1. orthorhombic Lu2Sc3N5 (Immm, orthorhombic), (010) facet, 6.9 Å film: PBE mean nearest-neighbor separation 2.236 Å, slab thickness d between the centres of the outermost atoms 4.540 Å, closest atom–atom distance 2.213 Å